TiMnO4 in I-4m2 by DFT-PBEsol → maximum local spin moment 2.404 μ_B
TaCo2Cu in P4/mmm, neutral Cu-on-Co antisite, 32-atom cell, μi = μi(pure element) by DFT-PBEsol → defect formation energy 1.36 eV
LiAgPbMnCl6 in R3 by BEEF-vdW → net magnetic moment μ 0.50 μ_B/atom
Ba4SbBiO in I4mm, (100) surface, 13.0 Å film by DFT-r2SCAN → work function φ 2.61 eV
Ba2InO3Br in P4/nmm, (100) surface, 6.4 Å film by DFT-r2SCAN → γ_surf 0.78 J m-2
ordered Sn0.5Ge0.5Si2N4 in Pm by DFT-r2SCAN → cell volume per atom 11.6 Å^3/atom
BaGa4O7 in C2/c, neutral O vacancy (site 2 of 4), 24-atom cell, from the pure elements by MACE-MPA-0 (machine-learned potential) → defect formation energy 4.52 eV
Al7P2As5 in Cm, neutral vacancy on the Al sublattice (site 5 of 7), 42-atom cell, μi = μi(pure element) by DFT (LDA) (remark: doubtful: it includes the strain energy of another functional's geometry) → defect formation energy 4.84 eV
Cr3Ru in P4/mmm, Cu at the Cr position (13-fold site), 1 in every 24 substituted by DFT-PBEsol → unit cell dimension a 2.840 angstrom, c-axis lattice parameter 5.847 angstrom, mean distance between the dopant and its 13 nearest neighbours 2.622 angstrom, ΔV/V (per-atom volumes) -0.198 %
Mg3N2 in Ia-3, Ge at the N position (site 2 of 2), 1 in every 16 substituted by DFT-PBEsol → total magnetization of the cell 1 μ_B, maximum local spin moment 0.234 μ_B
ZrNbAlC in P-6m2, (11-20) surface, 4.8 Å film by DFT-PBEsol → γ_surf 2.44 J m-2
MgZrRuRh in F-43m, (110) surface, 4.5 Å film by DFT-HSE06 → theoretical E_gap 0.00 eV
NiCu4 in I4/mmm by vdW-DF-cx → mean density of states in a window of roughly ±0.2 eV centred on EF 0.521 states/eV per atom
SnGeSiO6 in P312, (11-20) surface, 7.2 Å film by DFT-r2SCAN (remark: doubtful: the cells may differ in a second way, such as a distortion that only some of them made, so their differences needn't come from the stated change) → theoretical lowest direct band-gap energy E_dir 2.480 eV
ordered In0.375Ga0.625Se0.5S0.5 in Pm, freestanding sheet, 1 ML by PBEsol+D3 (remark: doubtful: it includes the strain energy of another functional's geometry) → E_f -0.55 eV/atom
ordered Sn0.0625Si0.9375 in P3m1, neutral vacancy on the Si sublattice (site 5 of 15), cell size N_atoms = 64 by DFT-r2SCAN → mean density of states in a window of roughly ±0.4 eV centred on EF 0.088 states/eV per atom
AgCdInSe3(010) surface in Cm, 6.4 Å thin film by vdW-DF3-opt2 → electron affinity 4.63 eV
NiPtBi3 in P21/m by DFT-r2SCAN → compression modulus 71 GPa
Fe4Pd3Ni(010) surface in C2/m, 6.8 Å thin film by DFT-HSE06 → theoretical E_gap 0.00 eV
CoO8Cl2 in R-3, freestanding sheet, 1 ML by DFT (LDA) → IP 7.20 eV
KLaTa2O6 in Fm-3m, Sr at the K position, 1 in every 4 substituted by r²SCAN+rVV10+SOC → energy of substitution -0.45 eV
La4Sb3Bi in I4/mmm, Si at the Sb position (site 2 of 2), 1 in every 12 substituted by DFT-HSE06 → mean density of states in a window of roughly ±0.4 eV centred on EF 0.244 states/eV per atom
LaPd in Pnma, Zr at the La position, 25% Zr doping by M06-SX → mean density of states in a window of roughly ±0.4 eV centred on EF 0.561 states/eV per atom
Sn3GeSi10 in R3m, neutral vacancy on the Sn sublattice (site 1 of 3), cell size N_atoms = 42 by DFT-HSE06 → theoretical E_LUMO − E_HOMO 0.000 eV